{"formula": "TiBr2", "sg": "Fm-3m", "xc": "DFT-PBEsol", "mass density [g/cm³]": 4.981, "mean nearest-neighbor separation [Å]": 2.822, "cell parameter a [Å]": 6.518, "⟨d⟩ from the Br site to its 4 NNs [Å]": 2.822, "measured": "TiBr2 (CdI2 type, P-3m1): density 4.66 g/cm³ (X-ray diffraction)"}